With HSE12, we obtain for XeC2O4F2 (space group C2/m) (-4.5% biaxial strain in the (100) plane, other dimensions held) (remark: doubtful) a hole mass (harmonic mean over directions) of 3.188 m_e.
With r2SCAN+rVV10, we obtain for C4H12Br4FeAs (space group F-43m) (at 3 GPa) a hole mass (harmonic mean over directions) of 0.806 m_e and a largest spin moment on one atom of 3.815 μB.
With WC, we obtain for Pb2HfTiO6 (space group P4/mmm) a hole mass (harmonic mean over directions) of 0.426 m_e.
Calculations on CsKSeF6 (space group P312) with DFT (PBEsol) (remark: doubtful) yield a hole mass (harmonic mean over directions) of 4.138 m_e.
Calculations on SnBi4S7 (space group P-3m1) with SCAN+rVV10 (remark: doubtful) yield a hole mass (harmonic mean over directions) of 0.607 m_e.
With HSE06 hybrid DFT, we obtain for CaY2ZrO6 (space group R3) (remark: doubtful) a hole mass (harmonic mean over directions) of 2.610 m_e.
With r2SCAN meta-GGA, we obtain for SrInAlS4 (space group P4/nbm) a hole mass (harmonic mean over directions) of 1.073 m_e.
With DFT-LDA, we obtain for Li2Lu2Pd2SiGe (space group R3m) a hole mass (harmonic mean over directions) of 0.236 m_e.
Calculations on C2H12Ga2N2 (space group P2_1/c) (+0.75% shear strain between [001] and [010]) with rVV10 (remark: doubtful) yield a hole mass (harmonic mean over directions) of 2.215 m_e.
With GLLB-SC, we obtain for tetragonal SrZrO3 (at 12 GPa) (remark: doubtful) a hole mass (harmonic mean over directions) of 0.962 m_e.
With r2SCAN+D3(BJ), we obtain for 1T-PtS2 (space group P-3m1) (+2.25% shear strain between [11-20] and [0001]) (remark: doubtful) a hole mass (harmonic mean over directions) of 0.492 m_e.
Calculations on AlInTeS5 (space group P1) with DFT (PBEsol) (remark: doubtful) yield a hole mass (harmonic mean over directions) of 1.677 m_e.
Calculations on Sc6WO12 (space group R-3) (+2% uniaxial strain along [1-100], other dimensions held) with DFT (PBEsol) (remark: doubtful) yield a hole mass (harmonic mean over directions) of 1.048 m_e.
With DFT (PBEsol), we obtain for beta-Zn2V2O7 (space group C2/m) (+5.4% shear strain between [010] and [100]) (remark: doubtful: it relaxed to a cell whose proportions differ from the given one's by over 8%) a hole mass (harmonic mean over directions) of 2.435 m_e, an energy relative to the unstrained cell of 2.442 meV/atom and a shear stress of 1.225 GPa.
Calculations on Ga2S3 (space group Cm) with MN12-L (remark: doubtful) yield a hole mass (harmonic mean over directions) of 1.174 m_e.
With DFT (PBEsol), we obtain for In3Ga2P4As (space group I-4m2) (at 1.5 GPa) a hole mass (harmonic mean over directions) of 0.131 m_e.
With DFT (PBEsol), we obtain for Mg2Cd5S5Se2 (space group Cm) a hole mass (harmonic mean over directions) of 0.381 m_e and a median energy of the optical transitions of 5.469 eV.
Calculations on Ba4CuAuSb2 (space group P4/mmm) with DFT-LDA yield a hole mass (harmonic mean over directions) of 0.153 m_e.
Calculations on Pb2HfZrF12 (space group C222) with DFT (PBEsol) (remark: doubtful) yield a hole mass (harmonic mean over directions) of 0.877 m_e.
With r2SCAN meta-GGA, we obtain for Sc2Ge2O5 (space group P-3m1) (remark: doubtful) a hole mass (harmonic mean over directions) of 1.070 m_e.
With r2SCAN+rVV10, we obtain for ICl3 (space group P-1) (at 1.5 GPa) a hole mass (harmonic mean over directions) of 1.970 m_e.
Calculations on NaLiPb2Cl6 (space group R3) (on the lattice of NaLiSn2Cl6) with DFT-LDA yield a hole mass (harmonic mean over directions) of 2.222 m_e.
Calculations on C6H18Si2Te (space group C2/c) with rVV10 yield a hole mass (harmonic mean over directions) of 2.946 m_e.
With r2SCAN+D3(BJ), we obtain for C2ZnN2Se2 (space group P21/c) a hole mass (harmonic mean over directions) of 1.607 m_e.
Calculations on BaCaTiSe4 (space group P2_1/m) with DFT (PBEsol) (remark: doubtful) yield a hole mass (harmonic mean over directions) of 1.036 m_e.
Calculations on C4H8N10S8 (space group P-1) with r2SCAN+D4 (remark: doubtful) yield a hole mass (harmonic mean over directions) of 2.380 m_e.
Calculations on CsNbCl6 (space group F-43m) with DFT-LDA (remark: doubtful) yield a hole mass (harmonic mean over directions) of 1.387 m_e.
With HSE06+D3, we obtain for C2H6Zn (space group P2_1/c) (remark: doubtful) a hole mass (harmonic mean over directions) of 2.776 m_e.
With DFT (PBEsol), we obtain for beta-Ga2Se3 (space group Cc) (+1% uniaxial strain along [001]) a hole mass (harmonic mean over directions) of 0.281 m_e, an energy relative to the unstrained cell of 0.443 meV/atom and a uniaxial stress, positive in tension of 0.691 GPa.
Calculations on Al4NP2As (space group P3m1) with mBEEF yield a hole mass (harmonic mean over directions) of 0.358 m_e.
Calculations on InNbO4 (space group P2/c) (+2% biaxial strain in the (001) plane, other dimensions held) with MGGAC yield a hole mass (harmonic mean over directions) of 2.074 m_e.
Calculations on SrLaInO4 (space group I4mm) with TPSS yield a hole mass (harmonic mean over directions) of 0.754 m_e.